DFT results

crystal, space group, functional, result
rhombohedral Mo2SSeTe2, No. 160, LDA, mean atomic volume 21.1 Å^3/atom
orthorhombic InGaAsBi, No. 24, PET-OMAD-S (machine-learned potential), enthalpy of formation -0.05 eV per atom